Calculated properties

We ran r2SCAN on HgTiO3 (space group R-3c) and found that its band gap E_g neglecting spin-orbit coupling (r2SCAN) is 1.83 eV. When In3Ga12Sn (space group No. 123) is calculated with r2SCAN, the DOS at the Fermi level is 0.40 per eV per atom. We ran r2SCAN+rVV10 on Sn2Sb2Te5 (space group P-3m1) and found that its plasmonic figure of merit −ε′/ε″ at 633 nm is 0.20, its solar absorptivity of the opaque material is 34 %, its light transmittance τ_v of a 10 nm layer is 12 %, its width of the hyperbolic region is 0.00 eV and its average interband ε₂ between 800 and 2500 nm is 44. We ran HSE06 on Ag2MnSe3 (space group C2/c) and found that its theoretical bandgap is 0.00 eV.